Computed values

With r²SCAN on HSE06 geometries, we obtain for Hf on Si's site next to S on O's site in α-quartz SiO2 (space group P3221) (charge -1, spin 1/2, about C1 symmetry, nucleus: Si with 4 O at 1.60 to 1.62 Å, 4.89 Å from the atom with the most spin) (remark: this charge is never the stable one; the isotropic part lacks core polarization) an isotropic ²⁹Si hyperfine coupling a of -43.1 MHz and an axial ²⁹Si hyperfine coupling b (A∥ = a + 2b) of -1.81 MHz. Calculations on the reaction Rh(CH2CHCH2)(CO)2* → Rh(CH2CHCH2)(CO)* + CO* on Si-terminated MnP-type RhSi(011) (axes b < a < c) precovered with 3.8 CH2CHCH2 per nm² (1.58 nm² cell) with harmonic transition-state theory on r²SCAN+rVV10//rev-vdW-DF2 (remark: the same calculation in rev-vdW-DF2 missed its lab check on clean surfaces' barriers; the layer has a lower arrangement that the search missed; the layer rearranges into a higher form than its reference, and a lower one may exist; may be too fast, as any rise to the separated fragments isn't counted) yield a log10 of the forward rate constant in s⁻¹ (200 °C) of 9.7, a log10 of the forward rate constant in s⁻¹ (300 °C) of 10.5 and a log10 of the forward rate constant in s⁻¹ (400 °C) of 11.0. Calculations on a Zn atom (bonded to 4 O; 3.74 Å from the defect) at an O vacancy holding two H (charge 0; as two H on metals; the missing O was bonded to 2 In, 1 Ga and 1 Zn; nearest metals In at 2.0 Å, In at 2.2 Å, Ga at 2.3 Å, Zn at 2.8 Å and Ga at 3.3 Å) in amorphous indium gallium zinc oxide with an atomic ratio of In:Ga:Zn = 3:1:2 with HSE06 on r²SCAN geometries (remark: such values missed their lab check; a learned potential made the glass; includes a lasting rearrangement of the glass) yield a quadrupole coupling C_Q of ⁶⁷Zn of 23.0 MHz. Calculations on an O atom (bonded to 3 In and 1 Zn; 3.95 Å from the defect) at interstitial H (charge -1; as a hydroxyl; nearest metals Zn at 2.3 Å, In at 2.5 Å, Ga at 2.8 Å, In at 3.0 Å and Zn at 3.2 Å) in amorphous indium gallium zinc oxide with an atomic ratio of In:Ga:Zn = 5:1:6 with LAK on r²SCAN geometries (remark: such values missed their lab check; a learned potential made the glass; it may ionize in a larger cell; metals trap two of the electrons, and in HSE06 such forms are almost never as stable as charge +1; includes a lasting rearrangement of the glass) yield a quadrupole coupling C_Q of ¹⁷O of -1.41 MHz.